Computed values

the nonpolar Pbcn phase of Hf0.5Zr0.5O2 with 12.5% cation-site La and 6.25% anion-site F substitution (stress-free, one quasi-random Hf14Zr14La4O60F4 cell) was studied in r2SCAN (remark: not checked against measurements), where its pseudocubic short-axis length equals 5.081 Å, its median of the three pseudocubic lattice parameters equals 5.256 Å and its maximum pseudocubic lattice parameter equals 5.641 Å.
Within r²SCAN+rVV10, monoclinic (P21/c) Hf0.5Zr0.5O2 where Al and Ga occupy 3.12% and 3.12% of the cation sites and compensating vacancies occupy 1.56% of the O sites (stress-free, one quasi-random Hf15Zr15AlGaO63 cell) (remark: not checked against measurements) is found to have a pseudocubic short-axis length of 5.111 Å, a median of the three pseudocubic lattice parameters of 5.161 Å and a maximum pseudocubic lattice parameter of 5.291 Å.
tetragonal (P42/nmc) Hf0.5Zr0.5O2 with Ca on 3.12% of the cation sites and compensating vacancies on 1.56% of the O sites (stress-free, one quasi-random Zr16Hf15CaO63 cell) was studied in PBEsol (remark: not checked against measurements), where its pseudocubic short-axis length equals 5.068 Å, its median of the three pseudocubic lattice parameters equals 5.068 Å and its maximum pseudocubic lattice parameter equals 5.163 Å.
Within PBEsol, ZrO2:Al,F (P21/c monoclinic) with 3.12% cation-site Al and 1.56% anion-site F (stress-free, one quasi-random Zr31AlO63F cell) (remark: not checked against measurements) is found to have a pseudocubic short-axis length of 5.125 Å, a median of the three pseudocubic lattice parameters of 5.186 Å and a maximum pseudocubic lattice parameter of 5.311 Å.
Within r2SCAN, ytterbium-doped tetragonal ZrO2 (space group P42/nmc) with Yb on 6.25% of its cation sites and compensating vacancies on 1.56% of its O sites (stress-free, one quasi-random Zr30Yb2O63 cell) (remark: not checked against measurements) is found to have a pseudocubic short-axis length of 5.104 Å, a median of the three pseudocubic lattice parameters of 5.109 Å and a maximum pseudocubic lattice parameter of 5.203 Å.
Within LDA, Ga,Ta co-doped antipolar orthorhombic Pbca Hf0.5Zr0.5O2 with 12.5% Ga and 12.5% Ta on the cation sites (stress-free, one quasi-random Hf12Zr12Ga4Ta4O64 cell) (remark: not checked against measurements) is found to have a pseudocubic short-axis length of 4.918 Å, a median of the three pseudocubic lattice parameters of 4.977 Å and a maximum pseudocubic lattice parameter of 5.144 Å.
polar orthorhombic (Pca21) ZrO2 with Ba on 3.12% of the cation sites and compensating vacancies on 1.56% of the O sites (clamped to the polar phase's (001) plane at +2% biaxial strain, in its own lowest orientation, one quasi-random Zr31BaO63 cell) was studied in PBEsol (remark: not checked against measurements), where its pseudocubic short-axis length equals 4.997 Å, its median of the three pseudocubic lattice parameters equals 5.154 Å and its maximum pseudocubic lattice parameter equals 5.382 Å.
the tetragonal polymorph of ZrO2 (P42/nmc) with tin replacing 6.25% of the host cations (stress-free, one quasi-random Zr30Sn2O64 cell) was studied in r2SCAN (remark: not checked against measurements), where its pseudocubic short-axis length equals 5.094 Å, its median of the three pseudocubic lattice parameters equals 5.094 Å and its maximum pseudocubic lattice parameter equals 5.244 Å.
Within LDA, monoclinic (P21/c) Hf0.5Zr0.5O2 with Al on 3.12% of the cation sites, Y on 3.12% of the cation sites and compensating vacancies on 1.56% of the O sites (stress-free, one quasi-random Hf15Zr15AlYO63 cell) (remark: not checked against measurements) is found to have a pseudocubic short-axis length of 5.078 Å, a median of the three pseudocubic lattice parameters of 5.151 Å and a maximum pseudocubic lattice parameter of 5.221 Å.
tetragonal (P42/nmc) ZrO2 with La on 12.5% of the cation sites, Ce on 6.25% of the cation sites and compensating vacancies on 3.12% of the O sites (stress-free, one quasi-random Zr26La4Ce2O62 cell) was studied in HSE06 (remark: not checked against measurements; the tetragonal cell is distorted, and is tetragonal only on average), where its pseudocubic short-axis length equals 5.177 Å, its median of the three pseudocubic lattice parameters equals 5.210 Å and its maximum pseudocubic lattice parameter equals 5.232 Å.
Lu,Nb co-doped antipolar orthorhombic Pbca ZrO2 with 3.12% Lu and 3.12% Nb on the cation sites (stress-free, one quasi-random Zr30LuNbO64 cell) was studied in r2SCAN (remark: not checked against measurements), where its pseudocubic short-axis length equals 5.044 Å, its median of the three pseudocubic lattice parameters equals 5.099 Å and its maximum pseudocubic lattice parameter equals 5.269 Å.
Within LDA, Hf0.5Zr0.5O2 with the monoclinic P21/c structure, La acceptors on 6.25% of the cation sublattice, O-site vacancies (1.56%) providing charge compensation (clamped to the polar phase's (111) plane at +3% biaxial strain, in its own lowest orientation, one quasi-random Hf15Zr15La2O63 cell) (remark: not checked against measurements) is found to have a pseudocubic short-axis length of 4.968 Å, a median of the three pseudocubic lattice parameters of 5.120 Å and a maximum pseudocubic lattice parameter of 5.322 Å.
yttrium and niobium co-doped tetragonal-phase ZrO2 (P42/nmc), at 12.5% and 12.5% of cation sites, respectively (stress-free, one quasi-random Zr24Y4Nb4O64 cell) was studied in r2SCAN (remark: not checked against measurements), where its pseudocubic short-axis length equals 5.119 Å, its median of the three pseudocubic lattice parameters equals 5.134 Å and its maximum pseudocubic lattice parameter equals 5.222 Å.
Within PBEsol, the tetragonal polymorph of ZrO2 (P42/nmc) with cerium replacing 12.5% of the host cations (clamped to the polar phase's (001) plane at 0% biaxial strain, in its own lowest orientation, one quasi-random Zr28Ce4O64 cell) (remark: not checked against measurements) is found to have a pseudocubic short-axis length of 5.102 Å, a median of the three pseudocubic lattice parameters of 5.104 Å and a maximum pseudocubic lattice parameter of 5.290 Å.
Within LDA, antipolar orthorhombic Hf0.5Zr0.5O2 (Pbca) with 6.25 cat.% Y, 6.25 cat.% Gd and charge-compensating oxygen vacancies (3.12% of O sites) (stress-free, one quasi-random Hf14Zr14Y2Gd2O62 cell) (remark: not checked against measurements) is found to have a pseudocubic short-axis length of 5.035 Å, a median of the three pseudocubic lattice parameters of 5.082 Å and a maximum pseudocubic lattice parameter of 5.184 Å.
Within PBEsol, m-Hf0.5Zr0.5O2 (P21/c) (clamped to the polar phase's (011) plane at -1% biaxial strain, in its own lowest orientation, one quasi-random Hf16Zr16O64 cell) (remark: not checked against measurements) is found to have a pseudocubic short-axis length of 5.111 Å, a median of the three pseudocubic lattice parameters of 5.190 Å and a maximum pseudocubic lattice parameter of 5.385 Å.
Within r²SCAN+rVV10, antipolar orthorhombic (Pbca) Hf0.5Zr0.5O2 doped with 6.25 cat.% Si (clamped to the polar phase's (111) plane at +3% biaxial strain, in its own lowest orientation, one quasi-random Hf15Zr15Si2O64 cell) (remark: not checked against measurements) is found to have a pseudocubic short-axis length of 5.087 Å, a median of the three pseudocubic lattice parameters of 5.117 Å and a maximum pseudocubic lattice parameter of 5.278 Å.
Within PBEsol, non-polar orthorhombic (Pbcn) Hf0.5Zr0.5O2 with Ti on 3.12% of the cation sites (stress-free, one quasi-random Zr16Hf15TiO64 cell) (remark: not checked against measurements) is found to have a pseudocubic short-axis length of 4.934 Å, a median of the three pseudocubic lattice parameters of 5.189 Å and a maximum pseudocubic lattice parameter of 5.688 Å.
ZrO2 with the monoclinic P21/c structure, La acceptors on 6.25% of the cation sublattice, O-site vacancies (1.56%) providing charge compensation (clamped to the polar phase's (001) plane at +2% biaxial strain, in its own lowest orientation, one quasi-random Zr30La2O63 cell) was studied in r²SCAN+rVV10 (remark: not checked against measurements), where its pseudocubic short-axis length equals 5.182 Å, its median of the three pseudocubic lattice parameters equals 5.188 Å and its maximum pseudocubic lattice parameter equals 5.406 Å.
antipolar orthorhombic (Pbca) HfO2 (clamped to the polar phase's (001) plane at +3% biaxial strain, in its own lowest orientation) was studied in r2SCAN (remark: not checked against measurements), where its pseudocubic short-axis length equals 4.891 Å, its median of the three pseudocubic lattice parameters equals 5.181 Å and its maximum pseudocubic lattice parameter equals 5.404 Å.
the tetragonal polymorph of ZrO2 (P42/nmc) with germanium replacing 6.25% of the host cations (clamped to the polar phase's (111) plane at 0% biaxial strain, in its own lowest orientation, one quasi-random Zr30Ge2O64 cell) was studied in r2SCAN (remark: not checked against measurements), where its pseudocubic short-axis length equals 5.074 Å, its median of the three pseudocubic lattice parameters equals 5.087 Å and its maximum pseudocubic lattice parameter equals 5.243 Å.
Within PBEsol, Hf0.5Zr0.5O2 with the monoclinic P21/c structure and dual cation substitution by Sc (12.5%) and Nb (12.5%) (stress-free, one quasi-random Hf12Zr12Sc4Nb4O64 cell) (remark: not checked against measurements) is found to have a pseudocubic short-axis length of 5.083 Å, a median of the three pseudocubic lattice parameters of 5.168 Å and a maximum pseudocubic lattice parameter of 5.258 Å.
Ti-doped monoclinic ZrO2 (P21/c) with 6.25% of cation sites substituted (clamped to the polar phase's (111) plane at -1% biaxial strain, in its own lowest orientation, one quasi-random Zr30Ti2O64 cell) was studied in r²SCAN+rVV10 (remark: not checked against measurements; the monoclinic phase is strongly distorted), where its pseudocubic short-axis length equals 5.060 Å, its median of the three pseudocubic lattice parameters equals 5.165 Å and its maximum pseudocubic lattice parameter equals 5.377 Å.
Within PBEsol, tetragonal (P42/nmc) ZrO2 with uncompensated O vacancies on 3.12% of the O sites (clamped to the polar phase's (111) plane at -2% biaxial strain, in its own lowest orientation, Zr32O62 cell) (remark: not checked against measurements) is found to have a pseudocubic short-axis length of 5.064 Å, a median of the three pseudocubic lattice parameters of 5.080 Å and a maximum pseudocubic lattice parameter of 5.160 Å.
antipolar orthorhombic (Pbca) ZrO2 with Ca on 9.38% of the cation sites and compensating vacancies on 4.69% of the O sites (stress-free, one quasi-random Zr29Ca3O61 cell) was studied in r2SCAN (remark: not checked against measurements), where its pseudocubic short-axis length equals 5.101 Å, its median of the three pseudocubic lattice parameters equals 5.159 Å and its maximum pseudocubic lattice parameter equals 5.230 Å.
Within PBEsol, polar orthorhombic (Pca21) ZrO2 with Al on 6.25% of the cation sites and compensating vacancies on 1.56% of the O sites (clamped to the polar phase's (111) plane at 0% biaxial strain, in its own lowest orientation, one quasi-random Zr30Al2O63 cell) (remark: not checked against measurements) is found to have a pseudocubic short-axis length of 5.034 Å, a median of the three pseudocubic lattice parameters of 5.047 Å and a maximum pseudocubic lattice parameter of 5.246 Å.
Within PBEsol, antipolar orthorhombic (Pbca) HfO2 with Cd on 9.38% of the cation sites and compensating vacancies on 4.69% of the O sites (stress-free, one quasi-random Hf29Cd3O61 cell) (remark: not checked against measurements) is found to have a pseudocubic short-axis length of 5.022 Å, a median of the three pseudocubic lattice parameters of 5.096 Å and a maximum pseudocubic lattice parameter of 5.180 Å.
Within LDA, magnesium-doped tetragonal HfO2 (space group P42/nmc) with Mg on 3.12% of its cation sites and compensating vacancies on 1.56% of its O sites (clamped to the polar phase's (111) plane at +2% biaxial strain, in its own lowest orientation, one quasi-random Hf31MgO63 cell) (remark: not checked against measurements; the tetragonal cell is distorted, and is tetragonal only on average) is found to have a pseudocubic short-axis length of 5.032 Å, a median of the three pseudocubic lattice parameters of 5.044 Å and a maximum pseudocubic lattice parameter of 5.154 Å.
Within PBEsol, Hf0.5Zr0.5O2 with the monoclinic P21/c structure, Al acceptors on 6.25% of the cation sublattice, O-site vacancies (1.56%) providing charge compensation (clamped to the polar phase's (001) plane at +3% biaxial strain, in its own lowest orientation, one quasi-random Hf15Zr15Al2O63 cell) (remark: not checked against measurements) is found to have a pseudocubic short-axis length of 5.081 Å, a median of the three pseudocubic lattice parameters of 5.165 Å and a maximum pseudocubic lattice parameter of 5.387 Å.
Within r2SCAN, yttrium–scandium co-doped tetragonal Hf0.5Zr0.5O2 (P42/nmc), on 3.12% and 3.12% of cation sites respectively, with 1.56% of O sites vacant as compensation (stress-free, one quasi-random Hf15Zr15YScO63 cell) (remark: not checked against measurements; the tetragonal cell has distorted in this method) is found to have a pseudocubic short-axis length of 5.091 Å, a median of the three pseudocubic lattice parameters of 5.113 Å and a maximum pseudocubic lattice parameter of 5.220 Å.
magnesium-doped tetragonal Hf0.5Zr0.5O2 (space group P42/nmc) with Mg on 3.12% of its cation sites and compensating vacancies on 1.56% of its O sites (clamped to the polar phase's (111) plane at -1% biaxial strain, in its own lowest orientation, one quasi-random Zr16Hf15MgO63 cell) was studied in r2SCAN (remark: not checked against measurements; the tetragonal cell is distorted, and is tetragonal only on average), where its pseudocubic short-axis length equals 5.088 Å, its median of the three pseudocubic lattice parameters equals 5.095 Å and its maximum pseudocubic lattice parameter equals 5.180 Å.
Within r2SCAN, the monoclinic P21/c phase of Hf0.5Zr0.5O2 with 3.12 cat.% Ge and an uncompensated O-vacancy site fraction of 1.56% (stress-free, one quasi-random Zr16Hf15GeO63 cell) (remark: not checked against measurements) is found to have a pseudocubic short-axis length of 5.130 Å, a median of the three pseudocubic lattice parameters of 5.212 Å and a maximum pseudocubic lattice parameter of 5.318 Å.